DFT results

With RPBE//rev-vdW-DF2, we obtain for the surface step HCOOH* + I* → HCOO* + HI* on the (321) face of molybdenum an energy barrier measured from the isolated adsorbed reactants of 1.13 eV.
With optB88-vdW//rev-vdW-DF2, we obtain for the surface step CH3C(CH)C(CH2)CH3* + O* → CH3C(C)C(CH2)CH3* + OH* on the (0001) face of ruthenium (remark: the same calculation in rev-vdW-DF2 missed its lab check) an energy barrier measured from the isolated adsorbed reactants of 1.48 eV.
Calculations on the reaction SiH4* + Cl* → SiH3* + HCl* on Rh(111) precovered with 6.0 Cl per nm² (1.01 nm² cell) with RPBE//rev-vdW-DF2 (remark: a pose with a barely broken bond is lower; an adsorbed state may be short-lived; it may split as it lands) yield an energy barrier measured from the isolated adsorbed reactants of 0.57 eV.
With r²SCAN+rVV10//rev-vdW-DF2, we obtain for the elementary step SiH4* + F* → SiH3* + HF* on hexagonal MoSi2(10-11) with Si termination (remark: the same calculation in rev-vdW-DF2 missed its lab check) an energy barrier measured from the isolated adsorbed reactants of 1.68 eV.
With rev-vdW-DF2, we obtain for the surface step CCHCHCCCHO* + O* → CCHCHCCCO* + OH* on the (211) face of iridium (remark: this method missed its lab check) an energy barrier measured from the isolated adsorbed reactants of 1.66 eV.
Calculations on the reaction TiF4* + Si* → TiF3* + SiF* on Si-terminated C54-TiSi2(111) precovered with 8.8 Si per nm² (lateral cell area: 1.36 nm²) with r²SCAN+rVV10//rev-vdW-DF2 (remark: the same calculation in rev-vdW-DF2 missed its lab check on clean surfaces' barriers; the barrier may be too low, as DFT didn't follow the whole path; DFT didn't follow the whole path) yield an energy barrier measured from the isolated adsorbed reactants of 0.30 eV and an ETS − E(separately adsorbed products) of 0.63 eV.